compound & system & theory & ω_E (stiffest axis, all other atoms clamped) [cm^-1] & ν̃_E (intermediate-stiffness axis, all other atoms fixed) [cm^-1] & ν̃_E (softest axis, all other atoms fixed) [cm^-1] \\
\hline
4H-SiC & pair made of a silicon-site vacancy and a nitrogen-on-carbon substitution, 4H polytype, charge -3, Cs symmetry, atom: the defect's N, with 3 Si as neighbours & DFT-r2SCAN & 774 & 766 & 452 \\